Computed values

[DSH] MnSe [I-4m2], Cu substituting for Mn, 1 in 16: calculated gap between the highest occupied and lowest unoccupied levels = 2.994 eV, net spin magnetisation per cell = 4 Bohr magnetons, largest single-site spin moment (m_max) = 4.629 Bohr magnetons
[HSE06] rhombohedral Ag2ZrCl6(0001) slab [R-3, no. 148], 11.7 Å thin film: calculated bandgap = 4.01 eV